{"formula": "ScHF₂", "sg": "P4/mmm, no. 123", "case": "point defect O(F), 12.5% O-doped", "xc": "DFT (PBEsol)", "lattice parameter along the a axis [angstrom]": 3.993, "c-axis lattice parameter [angstrom]": 3.843, "average distance from the dopant site to its 2 nearest neighbors [angstrom]": 1.921, "relative variation of the volume per atom [%]": -0.712}
{"formula": "NbMoS₄", "sg": "Cm, no. 8", "case": "point defect As(S) (site 1 of 4), substituted fraction x = 1/24", "xc": "vdW-DF-cx", "density of states N(E) averaged over approximately EF ± 0.4 eV [states/eV per atom]": 0.482}
{"formula": "Pd₅CaSe", "sg": "P4/mmm, no. 123", "case": "point defect Al(Ca), substituted fraction x = 1/4", "xc": "DFT (PBEsol)", "density of states N(E) averaged over approximately EF ± 0.4 eV [states/eV per atom]": 0.363}
{"formula": "PdPt₃Ge₄", "sg": "Pm, no. 6", "xc": "DFT (PBEsol)", "ΔHf [eV per atom]": -0.52}